Task: estimate the r²SCAN result for Mn$_3$Ge (Pmmn, no. 59).
Answer: vibrational free energy (50 K) 32 meV/atom, vibrational free energy (100 K) 30 meV/atom, vibrational free energy (200 K) 13 meV/atom, vibrational free energy (298 K) -14 meV/atom, vibrational free energy (600 K) -141 meV/atom and vibrational free energy (1000 K) -369 meV/atom

Task: estimate the r2SCAN+U result for RbV(HPO$_3$)$_2$ (Cmc2$_1$, no. 36).
Answer: vibrational free energy (50 K) 114 meV/atom, vibrational free energy (100 K) 112 meV/atom, vibrational free energy (200 K) 103 meV/atom, vibrational free energy (298 K) 88 meV/atom, vibrational free energy (600 K) 13 meV/atom and vibrational free energy (1000 K) -134 meV/atom

Q: What does r²SCAN give for Sr$_2$TiRuO$_6$ (I4/m, no. 87)?
A: The vibrational free energy (50 K) is 59 meV/atom, the vibrational free energy (100 K) is 57 meV/atom, the vibrational free energy (200 K) is 47 meV/atom, the vibrational free energy (298 K) is 29 meV/atom, the vibrational free energy (600 K) is -65 meV/atom and the vibrational free energy (1000 K) is -246 meV/atom.

Q: What does r²SCAN give for GeB$_4$O$_7$ (Pmn2$_1$, no. 31)?
A: The vibrational free energy (50 K) is 120 meV/atom, the vibrational free energy (100 K) is 119 meV/atom, the vibrational free energy (200 K) is 116 meV/atom, the vibrational free energy (298 K) is 108 meV/atom, the vibrational free energy (600 K) is 59 meV/atom and the vibrational free energy (1000 K) is -53 meV/atom.

Task: estimate the r²SCAN result for SrNi$_2$As$_2$ (I4/mmm, no. 139).
Answer: vibrational free energy (50 K) 26 meV/atom, vibrational free energy (100 K) 21 meV/atom, vibrational free energy (200 K) -2 meV/atom, vibrational free energy (298 K) -36 meV/atom, vibrational free energy (600 K) -184 meV/atom and vibrational free energy (1000 K) -439 meV/atom

Task: estimate the r2SCAN+rVV10 result for Sr3TeS2 (P-3m1).
Answer: vibrational free energy (50 K) 25 meV/atom, vibrational free energy (100 K) 20 meV/atom, vibrational free energy (200 K) -2 meV/atom, vibrational free energy (298 K) -36 meV/atom, vibrational free energy (600 K) -183 meV/atom and vibrational free energy (1000 K) -438 meV/atom

Task: estimate the r²SCAN result for BiGa$_2$RuO$_8$ (Cmmm, no. 65).
Answer: vibrational free energy (50 K) 69 meV/atom, vibrational free energy (100 K) 68 meV/atom, vibrational free energy (200 K) 60 meV/atom, vibrational free energy (298 K) 45 meV/atom, vibrational free energy (600 K) -36 meV/atom and vibrational free energy (1000 K) -199 meV/atom

Task: estimate the r²SCAN result for BaHfSi₃O₉ (P6̄c2).
Answer: vibrational free energy (50 K) 87 meV/atom, vibrational free energy (100 K) 85 meV/atom, vibrational free energy (200 K) 77 meV/atom, vibrational free energy (298 K) 62 meV/atom, vibrational free energy (600 K) -16 meV/atom and vibrational free energy (1000 K) -172 meV/atom